First-principles data

| Compound | Symmetry | System | Method | Remark | Result | experimental value |
|---|---|---|---|---|---|---|
| Zr2PdAg3Al2 | P3m1 | - | DFT (PBEsol) | - | density of states N(E) averaged over approximately E<sub>F</sub> ± 0.2 eV 0.504 states/eV per atom | - |
| TaZr<sub>2</sub>C<sub>2</sub> | P6<sub>3</sub>/mmc, no. 194 | - | DFT (LDA) | - | density of states N(E) averaged over approximately E<sub>F</sub> ± 0.2 eV 0.433 states/eV per atom | - |
| Cr<sub>5</sub>Ir | P4/mmm, no. 123 | ε<sub>biax</sub> = -1.5% in the (001) plane | DFT (r2SCAN) | doubtful | density of states N(E) averaged over approximately E<sub>F</sub> ± 0.2 eV 0.597 states/eV per atom; DOS spin polarization near E<sub>F</sub> 49.06 %; maximum local spin moment 1.956 Bohr magnetons | - |
| CrCo<sub>4</sub>Ga<sub>3</sub> | Pmmm, no. 47 | - | DFT (PBEsol) | - | density of states N(E) averaged over approximately E<sub>F</sub> ± 0.2 eV 0.834 states/eV per atom; DOS spin polarization near E<sub>F</sub> 67.61 %; maximum local spin moment 1.690 Bohr magnetons | - |
| In<sub>2</sub>Au<sub>2</sub>Sn<sub>3</sub> | I4/mmm, no. 139 | - | DFT (r2SCAN) | - | density of states N(E) averaged over approximately E<sub>F</sub> ± 0.2 eV 0.385 states/eV per atom | - |
| Ru2MoNiAl4 | P4mm | - | DFT (PBEsol) | - | density of states N(E) averaged over approximately E<sub>F</sub> ± 0.2 eV 0.684 states/eV per atom; G<sub>Hill</sub> 87.81 GPa; polycrystalline Young's modulus (Hill) 229.1 GPa; second-order elastic constant C<sub>11</sub> 267.8 GPa; second-order elastic constant C<sub>12</sub> 174.9 GPa; second-order elastic constant C<sub>13</sub> 149.3 GPa | - |
| Co<sub>2</sub>Pt<sub>3</sub>Ni<sub>2</sub> | I4mm, no. 107 | uniaxially strained by +1.2% along [110] | DFT (PBEsol) | - | density of states N(E) averaged over approximately E<sub>F</sub> ± 0.2 eV 1.156 states/eV per atom; DOS spin polarization near E<sub>F</sub> -59.60 %; maximum local spin moment 1.935 Bohr magnetons; strain energy per atom 1.243 meV atom⁻¹; axial stress under uniaxial loading (tensile positive) 2.652 GPa | - |
| Cu<sub>2</sub>HgGeSeTe<sub>3</sub> | Cm, no. 8 | ε<sub>biax</sub> = +1.2% in the (001) plane | WC | - | density of states N(E) averaged over approximately E<sub>F</sub> ± 0.2 eV 0.065 states/eV per atom | - |
| Hf<sub>3</sub>AlN | Cmcm, no. 63 | - | DFT (PBEsol) | - | density of states N(E) averaged over approximately E<sub>F</sub> ± 0.2 eV 0.471 states/eV per atom; G<sub>Hill</sub> 104.4 GPa; polycrystalline Young's modulus (Hill) 257.6 GPa; Voigt-Reuss-Hill Poisson ratio ν<sub>VRH</sub> 0.234; longitudinal wave velocity of the polycrystalline aggregate 5.064 km/s; transverse sound velocity v<sub>t</sub> of the polycrystalline aggregate 2.986 km/s | Hf3AlN (phase not stated): shear modulus 100 GPa (ceramic), Young's modulus 246 GPa (ceramic) |
| RhNiAgIr<sub>3</sub> | Amm2, no. 38 | - | SCAN | - | density of states N(E) averaged over approximately E<sub>F</sub> ± 0.2 eV 1.268 states/eV per atom | - |
| SrMoO3 | Imma | +6.75% shear strain between [100] and [001] | OFR2 | - | density of states N(E) averaged over approximately E<sub>F</sub> ± 0.2 eV 0.419 states/eV per atom | - |
| Gd4BiSbS4 | P4/mmm | - | hybrid DFT (HSE06) | - | density of states N(E) averaged over approximately E<sub>F</sub> ± 0.2 eV 0.388 states/eV per atom; DOS spin polarization near E<sub>F</sub> 1.30 %; maximum local spin moment 7.026 Bohr magnetons | - |
| WNi<sub>2</sub> | C2/m, no. 12 | - | optB88-vdW | - | density of states N(E) averaged over approximately E<sub>F</sub> ± 0.2 eV 0.862 states/eV per atom | - |
| Hf<sub>2</sub>FeSi<sub>2</sub> | C2/m, no. 12 | - | DFT (r2SCAN) | - | density of states N(E) averaged over approximately E<sub>F</sub> ± 0.2 eV 0.436 states/eV per atom | - |
| vanadium(IV) oxide (VO<sub>2</sub>) | C2/m, no. 12 | - | PBEsol+SOC | - | density of states N(E) averaged over approximately E<sub>F</sub> ± 0.2 eV 0.435 states/eV per atom; maximum local spin moment 1.334 Bohr magnetons; largest absolute orbital contribution to an atom's magnetic moment 0.026 Bohr magnetons | - |
| Ti<sub>5</sub>Rh | C2/m, no. 12 | - | vdW-DF3-opt1 | - | density of states N(E) averaged over approximately E<sub>F</sub> ± 0.2 eV 1.450 states/eV per atom | - |
| HfZrSiP | P-6m2, no. 187 | - | rSCAN | - | density of states N(E) averaged over approximately E<sub>F</sub> ± 0.2 eV 0.596 states/eV per atom | - |
| dinickel germanide (Ni<sub>2</sub>Ge) | P6<sub>3</sub>/mmc, no. 194 | - | DFT (r2SCAN) | - | density of states N(E) averaged over approximately E<sub>F</sub> ± 0.2 eV 0.586 states/eV per atom | - |
| HfMn<sub>2</sub>As<sub>2</sub> | I4/mmm, no. 139 | using the HfMn<sub>2</sub>P<sub>2</sub> cell parameters | DFT (r2SCAN) | - | density of states N(E) averaged over approximately E<sub>F</sub> ± 0.2 eV 0.640 states/eV per atom; G<sub>Hill</sub> 88.66 GPa; polycrystalline Young's modulus (Hill) 243.5 GPa; second-order elastic constant C<sub>11</sub> 412.6 GPa; second-order elastic constant C<sub>12</sub> 254.9 GPa; second-order elastic constant C<sub>13</sub> 271.1 GPa | - |
| SiSb | R3m, no. 160 | - | DFT (LDA) | - | density of states N(E) averaged over approximately E<sub>F</sub> ± 0.2 eV 0.068 states/eV per atom; G<sub>Hill</sub> 23.77 GPa; polycrystalline Young's modulus (Hill) 59.01 GPa; second-order elastic constant C<sub>11</sub> 105.2 GPa; second-order elastic constant C<sub>12</sub> 32.59 GPa; second-order elastic constant C<sub>13</sub> 19.55 GPa | - |
| kotulskite (PdTe) | P63/mmc | +1.5% shear strain between [1-100] and [0001] | r2SCAN+SOC | - | density of states N(E) averaged over approximately E<sub>F</sub> ± 0.2 eV 0.493 states/eV per atom; ⟨v<sub>F</sub>⟩ 5.509 10⁵ m/s; strain energy per atom 0.220 meV atom⁻¹; stress in shear 0.260 GPa | - |
| Ag<sub>2</sub>Cu<sub>3</sub>CoSn<sub>2</sub> | Pm, no. 6 | at 4 gigapascals | MS1 | - | density of states N(E) averaged over approximately E<sub>F</sub> ± 0.2 eV 0.458 states/eV per atom | - |
| Ru<sub>2</sub>Ni<sub>3</sub>Al<sub>3</sub>Si<sub>2</sub> | Amm2, no. 38 | ε<sub>biax</sub> = +3% in the (001) plane | MVS | - | density of states N(E) averaged over approximately E<sub>F</sub> ± 0.2 eV 0.336 states/eV per atom | - |
| Ta<sub>2</sub>Nb<sub>3</sub>Ti<sub>2</sub> | R-3m, no. 166 | - | DFT (PBEsol) | - | density of states N(E) averaged over approximately E<sub>F</sub> ± 0.2 eV 1.694 states/eV per atom | - |